Within DD-r2SCAN, Ti on C's site in C in Fd-3m (in its lowest form at each charge) is found to have a relaxation volume (charge -1, Fermi level at the valence band top) of 12.5 Å³, a relaxation volume (charge -1, Fermi level at the conduction band bottom) of 11.6 Å³, a slope of the formation energy with tensile biaxial strain in the (001) plane (charge -1, Fermi level at the valence band top, minimum over orientations) of -686 meV/%, a slope of the formation energy with tensile biaxial strain in the (001) plane (charge -1, Fermi level at the valence band top, maximum over orientations) of -589 meV/%, a slope of the formation energy with tensile strain under uniaxial stress along [110] (charge -1, Fermi level at the valence band top, minimum over orientations) of -339 meV/% and a slope of the formation energy with tensile strain under uniaxial stress along [110] (charge -1, Fermi level at the valence band top, maximum over orientations) of -291 meV/%.

Within HSE06 on r2SCAN geometries, an O atom (bonded to 2 In and 1 Ga; 3.86 Å from the defect) at an O vacancy holding two H (charge 0; as two H on metals; the missing O was bonded to 1 In and 2 Ga; nearest metals Ga at 1.8 Å, In at 2.2 Å, Ga at 2.5 Å, Ga at 2.9 Å and Ga at 3.5 Å) in non-crystalline In-Ga oxide of metal composition In:Ga = 3:1 (remark: such values missed their lab check; a learned potential made the glass) is found to have a quadrupole coupling C_Q of ¹⁷O of 5.09 MHz.